DFT results

Li2UGeSe4 (P2/m) was studied in r2SCAN, where its Bader partial charge averaged over Li sites equals 0.91 e, its Bader partial charge averaged over U sites equals 1.95 e, its Bader partial charge averaged over Ge sites equals 0.78 e and its Bader partial charge averaged over Se sites equals -1.14 e.

Within r2SCAN, CaFeCoAs2 (I-4m2) (remark: metallic, and in good metals electrons carry most of the heat) is found to have a bulk/shear modulus ratio of 2.11, a speed of sound (longitudinal) of 4.22 km s⁻¹, a transverse speed of sound of 2.27 km s⁻¹, a mean acoustic wave velocity of 2.54 km s⁻¹, a Θ_D of 290 K and a minimum lattice thermal conductivity of 0.72 W m⁻¹ K⁻¹.

Within r2SCAN, HfZrInC (R3m) is found to have a Bader partial charge averaged over Hf sites of 1.65 e, a Bader partial charge averaged over Zr sites of 1.50 e, a Bader partial charge averaged over In sites of -0.89 e and a Bader partial charge averaged over C sites of -2.26 e.

Within r2SCAN, YMnRuP2 (I-4m2) is found to have an E_f of -1.0 eV atom⁻¹.

Within r2SCAN, Bi2MgMnS4Cl2 (C2/m) is found to have an a-axis hole effective mass of 0.60 m_e, a m_h* (∥ b) of 0.68 m_e and a hole effective mass along c of 8.8 m_e.

Within r2SCAN+rVV10, CsLa2CuSeS3 (Cmcm) is found to have a m*_DOS (electrons) of 1.0 m_e, a CB effective density of states at room temperature of 2.7e+19 per cm³, an energy separation to the next conduction band of 0.00 eV, a m_h of 2.1 m_e, a m_dh* of 4.6 m_e and an effective density of states for holes at room temperature of 2.5e+20 per cm³.

LaScIn2 (Fm-3m) was studied in r2SCAN, where its wavelength at the reflectance minimum equals 540 nm and its reflectance R(λ_dip) equals 53 %.

Within r2SCAN, Y2AgGa3 (Fmmm) is found to have a bare Drude plasma energy of 3.86 eV, a lowest principal unscreened plasma frequency of 3.63 eV, an energy of the lowest-lying plasmon of 13.58 eV, a plasmonic FOM (−Re ε/Im ε) at 633 nm of 0.19, a solar-weighted absorptance of an optically thick sample of 45 % and a visible light transmittance of a 10 nm film of 33 %.

Li8AmO6 (R-3) was studied in r2SCAN, where its magnetization M equals 0.3 μB/atom.

Within r2SCAN+rVV10, Sr8P5Cl (I-4) is found to have a ΔE(VB1–VB2) of 0.00 eV.

Au3InGaSb (P21/m) was studied in r2SCAN, where its E_f equals -0.1 eV atom⁻¹.

CaPd5 (P6/mmm) was studied in r2SCAN, where its calcium 3d density of states at the Fermi energy per eV per calcium atom equals 0.13 and its palladium 4d density of states at the Fermi energy per eV per palladium atom equals 0.92.